When BeMg<sub>3</sub>S<sub>4</sub> (I-42m) (at the lattice parameters of BeCd<sub>3</sub>S<sub>4</sub>) is calculated with HSE03, the theoretical E<sub>gap</sub> is 4.07 eV.
When MgSnZn<sub>4</sub>O<sub>6</sub> (P3) is calculated with HSE, the theoretical E<sub>gap</sub> is 2.71 eV.
We ran HSE on Mg<sub>3</sub>Nb<sub>6</sub>O<sub>11</sub> (P-3m1) ((0001) biaxial strain, ε<sub>∥</sub> = -2.25%, ε<sub>⊥</sub> = 0) and found that its theoretical E<sub>gap</sub> is 1.15 eV.
We ran r²SCAN on Fe<sub>5</sub>Pt<sub>6</sub>Pd (Cmmm) (spin polarisation off) and found that its theoretical E<sub>gap</sub> is 0.00 eV.